Simulation summary

[LAK] F replacing O in amorphous Al₂O₃ between ruthenium (0001) electrodes, in the a-Al₂O₃ dielectric, 4.3 Å from the terminating plane of the electrode at interface 1, first shell of 3 Al, density per area 10.5×10¹³ cm⁻² (remark: one site in one model; another form of the defect shifts it differently; only its sign was checked against measurements): change in electron barrier height, ΔΦB,n (positive = higher EWF) = -1.09 eV
[r2SCAN with HSE06 band edges] tetragonal rutile SnO₂, silicon interstitial (remark: a lower state may be missing; an unsure finite-size correction; the host's gap may be too narrow): (+/3+) level relative to the valence band maximum = 2.78 eV, (+/3+) level's depth below the conduction band minimum = 0.07 eV
[HSE06 on r2SCAN geometries] amorphous Ga2O3, O atom (neighbours Ga at 1.89 Å (which has 3 O), Ga at 1.91 Å (4 O), Ga at 1.92 Å (4 O); 3.58 Å from the defect) at an O vacancy holding one H (charge 0; as H on metal; the missing O was bonded to 4 Ga; nearest metals Ga at 1.7 Å, Ga at 2.2 Å, Ga at 2.2 Å, Ga at 2.3 Å and Ga at 3.4 Å) (remark: not checked against measurements; a learned potential made the glass; this form is never the stable one in HSE06): one-third of the trace of the ¹⁷O hyperfine tensor = -96.0 MHz, principal ¹⁷O HFCC (smallest in magnitude) = -84.0 MHz, intermediate-magnitude principal value of the ¹⁷O hyperfine tensor = -85.0 MHz, ¹⁷O hyperfine tensor eigenvalue of greatest magnitude = -120 MHz
[ωB97M-V/C-PCM//B3LYP-D4] the aqueous cleavage of the Sn-N bond of Sn(OH)3-NHSn(OH)3 (a cluster model of the oxidised surface of a nitride of Sn) by HF, 3 further explicit waters, etchant at 1 mol/L, a path on which the metal first binds the new group (remark: this method missed its lab check; the metal has fewer neighbors than in many solids, so may react far more easily than its film; the metal may hold too few waters; ωB97M-V's barriers on metals are below measured ones; forms with a further bridge, which can be much lower, were left out): overall free-energy barrier ΔG‡ (25 °C, largest climb from the reactants or any earlier minimum) = 69.3 kJ mol⁻¹, decadic logarithm of the Eyring–Polanyi rate per bond in s⁻¹ at 25 °C with etchant at 1 mol dm⁻³ = 0.7
[DFT (PBEsol)] β-Si₃N₄(0001) covered with NH₂ (6.0 nm⁻²) and NH (6.0 nm⁻²), band of the antisymmetric C-H stretch of CH3 bonded to C (2 modes per cell) at the reacting site after the step N-H* + Ru(EtCp)(dmpd) → N-Ru(EtCp)* + Hdmpd (dmpd = 2,4-dimethylpentadienyl), A_cell = 1.5 nm² (remark: not checked against measurements; the product may have lower forms): IR intensity per cell with the field normal to the surface = 7.8 km/mol
[LDA on r2SCAN+rVV10 geometries] a free-standing (001) film of 6 cation layers cut from polar orthorhombic (Pca21) Hf0.5Zr0.5O2, polar axis c, Hf and Zr in alternate planes, with 1 HF taken up on each face per 26 Å² cell, faces named by its polarization as cut (remark: not checked against measurements; the film left that phase as it relaxed, and what it became depends on the search): surface excess energy per unit area relative to the parent crystal and gaseous HF at 0 K, averaged over both sides = 0.099 J m-2, relative energy ΔE taking the bulk m-phase (P21/c) and isolated HF at 0 K as zero = 71.0 meV per cation
[DD-r2SCAN] InGaZnO4 (P2/m), Sn on Ga's site next to a vacancy of In, with its cations ordered, on the In site with 6 O neighbours at a mean 2.19 Å, net spin 1 μB at charge -1 and 0 μB at charge -2 (remark: the same atoms are lower as another defect; such values missed their lab check): PL band width W(0 K) for electron capture by the -1 state = 0.52 eV, 0 K emission peak width (FWHM) for capture of a VBM hole by the -2 charge state = 0.48 eV
[r2SCAN on HSE06 geometries] wurtzite AlN (P63mc), Ca on Al's site next to Ca on Al's site, charge +1, spin 3/2, about C1 symmetry, nucleus: N with 3 Al at 1.90 to 1.94 Å and 1 Ca at 2.22 Å, 3.82 Å from the atom with the most spin (remark: the ground state is unsure; in a test radical the isotropic part was over 25% off the all-electron value): ¹⁴N isotropic hyperfine coupling constant = 14.0 MHz, nitrogen-14 anisotropic hyperfine parameter (A∥ − a)/2 = 11.2 MHz
[HSE06 (partly with r2SCAN force constants) + T-matrix and Boltzmann transport] beta-SiC, vanadium substituting for carbon, q = +1, spin moment 2 μB, V relaxed off-site into an interstitial-vacancy-like configuration, defect density 1e20 cm⁻³, without phonon-carrier scattering (remark: the same calculation in r2SCAN missed its lab check on dopants that give free carriers; the defect's scattering is probably a little low; leaves out scattering by the defect's spin or reorientation; may not be converged in the phonon mesh): lattice thermal conductivity κL at 300 K including only the force-constant perturbation of the defect = 172 W/mK
[r2SCAN + one-dimensional multiphonon theory with HSE06 coupling] alpha-GaN, arsenic–vacancy defect pair (As_N–V_N), spin state with total moment 1 μB for defect charge +2 and 0 μB for defect charge +1 (remark: one charge is never the lowest (negative U); one charge would lose its carrier to a band; such values missed their lab check badly, and real capture can be far faster): direct multiphonon hole capture cross-section at 300 K, charge state +1 = 4.1e-20 cm²
[r2SCAN meta-GGA] monoclinic HfO₂ (P2₁/c), carbon–strontium defect pair (C_O–Sr_Hf), charge -2, on the O site with 3 Hf at 2.04 to 2.14 Å, atom: Sr with 6 O at 2.28 to 2.65 Å and 1 C at 2.63 Å, part of the defect: ground-state Bader charge of Sr = 1.58 e
[PBEsol + Kubo-Greenwood] Al1 Ru1 (Pm-3m), randomly distributed Ag_Ru substitutional defects, c = 2.8/100 per lattice site, or 6% relative to Ru sites only, static ions, directional average: residual electrical resistivity = 10.9 uOhm cm, ρ_res/c (c = defect concentration) = 3.9 μΩ cm per % of sites